First-principles data

When TaGe (space group Pnma) is calculated with DFT (r2SCAN), the G is 79 GPa and the tensile modulus is 203 GPa.

We ran DFT (r2SCAN) on SrCaMgWO6 (space group Pc) and found that its G is 83 GPa and its tensile modulus is 208 GPa.

We ran DFT (r2SCAN) on Al2Sr2O5 (space group Ima2) and found that its G is 64 GPa and its tensile modulus is 166 GPa.

We ran r²SCAN+U on MoLa2O5 (space group P4/m) and found that its G is 50 GPa and its tensile modulus is 132 GPa.

When CoLi4SbO6 (space group C2) is calculated with r²SCAN+U, the G is 76 GPa and the tensile modulus is 187 GPa.

We ran r²SCAN+rVV10 on GaZrSe (space group P4/nmm) and found that its G is 46 GPa and its tensile modulus is 120 GPa.

We ran DFT (LDA) on tetragonal pentatungsten trisilicide and found that its G is 134 GPa and its tensile modulus is 350 GPa.

When Ga2AgLi2 (space group R-3m) is calculated with DFT (r2SCAN), the G is 32 GPa and the tensile modulus is 80 GPa.